formula & space group & case & method & min. optical phonon freq. at Γ (imag. as negative) [cm⁻¹] \\
\hline
RbCdCl₃ & P6₃/mmc & under biaxial strain of -1.5% in the (101̄0) plane & PET-OMat-S (machine-learned potential) & -28.12 \\